crystal  symmetry  case  functional  result
CsLiCu2Br4  I222  -  HSE  unit cell dimension a 6.750 Å; unit-cell parameter c 9.360 Å; crystallographic density D<sub>x</sub> 3.550 g/cm³; mean nearest-neighbor separation 2.498 Å; mean separation ⟨d⟩ between copper and its 3 closest neighbors 2.416 Å
Ni4Si  I4/m  Zn substituting for Ni, 25% Zn  HSE12s  electronic DOS in a window of about ±0.4 eV centered on the Fermi energy 0.288 states/eV per atom
tetragonal intermetallic NbPd<sub>14</sub>Al  P4/mmm, no. 123  O<sub>i</sub><sup>0</sup>, relative to the pure elements, supercell of 32 atoms  MACE-MPA-0 (machine-learned potential)  formation enthalpy 0.14 eV
(001) orthorhombic intermetallic CoPt<sub>2</sub> surface  Cmcm, no. 63  3.8 Å thick film  optPBE-vdW  net magnetic moment μ 0.94 Bohr magnetons per atom